Calculated properties

| Compound | Case | Functional | Remark | ⁷¹Ga C_Q [MHz] | Asymmetry parameter of the nuclear quadrupole interaction |
|---|---|---|---|---|---|
| amorphous InGaZnO4 quenched at 270 K/ps | Ga atom (bonded to 4 O; 2.64 Å from the defect) at interstitial H (charge -1; as a hydroxyl; nearest metals Ga at 2.3 Å, Ga at 2.6 Å, In at 2.9 Å, Ga at 2.9 Å and Zn at 3.0 Å) | r2SCAN | such values missed their lab check; a learned potential made the glass; metals trap two of the electrons, and in HSE06 such forms are almost never as stable as charge +1; includes a lasting rearrangement of the glass | 12.8 | 0.84 |